Computed values

PrAgSb2(100) slab (P4/nmm), 6.5 Å film / GGA-PBEsol / net magnetic moment μ: 0.52 μ_B/atom
PtNi5(10-10) slab (P-3m1), 8.9 Å film / r²SCAN / net magnetic moment μ: 0.73 μ_B/atom